DFT results

crystal  space group  system  method  total magnetic moment per atom [μ_B/atom]
AmOCl  P4/nmm  (100) surface, 9.9 Å film  PBEsol+U  2.00
NiAu intermetallic  -  thin (001)-oriented layer, about 14 Å thick, with copper in place of the outermost gold  GGA-PBEsol  0.20
Y6Ru5Ag intermetallic  -  thin (001)-oriented layer, t_film ≈ 7 Å, surface ∥ parent {110}_cubic, outermost Ru → Fe  HSE06  0.69
Co3Ag2Al intermetallic  C2/m  -  r²SCAN  0.90
KCrS2  P-3m1  (11-20) surface, 3.6 Å film  r²SCAN  0.75
BaRhTeO6  P312  (11-20) surface plane, film 10.5 angstroms in thickness  GGA-PBEsol  0.00
KAgReBrCl5  P1  -  GGA-PBEsol  0.33
Ni8N  Fm-3m  (111) surface, 12.3 Å film  HSE06  0.67